* InBa2O3Br [P4/nmm, #129]: r2SCAN+rVV10 formation energy from the elements -2.55 eV per atom
* AlIrMgLi [R-3m, #166]: r²SCAN crystal density 7.15 g/cm3, energy above the convex hull of competing phases 6 meV per atom, atomisation energy per atom 4.10 eV per atom, D(E_F) 0.29 per eV per atom